DFT (PBEsol) gives the (11-20) surface of rhombohedral PbMgSSe (R3m, #160) (8.0 Å film) a mean distance to the closest neighbouring atom of 2.546 Å, a slab thickness between the outermost nuclei of 6.690 Å and a minimum atomic pair distance r_min of 2.436 Å.